[DFT-r2SCAN] 4H-carborundum, P_Si–O_i center, polytype 4H, defect charge +1, positions: Si (4-fold C coordination, 1.88-1.89 Å) and C (4-fold Si coordination, 1.88-1.90 Å) (remark: such values missed their lab check): initial-state C 1s ΔBE referenced to the defect-free host (1 atom, distance to defect center 2.8 Å, algebraic minimum over 2 nonequivalent sites at that distance) = 0.38 eV, initial-state chemical shift of the carbon 1s binding energy, referenced to the perfect lattice, for the atom with the higher value of 2 distinct kinds lying 2.8 Å from the centre of the defect = 1.11 eV, initial-state ΔBE(Si 2p) vs. defect-free crystal (single atom at r = 2.9 Å from defect center) = 0.57 eV, initial-state ΔBE(C 1s) vs. defect-free crystal (single atom at r = 3.0 Å from defect center) = 0.39 eV, initial-state ΔBE(Si 2p) vs. defect-free crystal (single atom at r = 3.2 Å from defect center) = 0.59 eV, initial-state ΔBE(C 1s) vs. defect-free crystal (single atom at r = 3.5 Å from defect center) = -0.03 eV
[DFT-r2SCAN] diamond (carbon), As_C–Vac_C center, net charge -1 e (remark: such values missed their lab check): initial-state C 1s BE shift vs. the perfect crystal (avg. of 6 atoms, 2.0 Å from defect center) = -1.93 eV, initial-state C 1s BE shift vs. the perfect crystal (avg. of 11 atoms, 2.7 Å from defect center) = -0.93 eV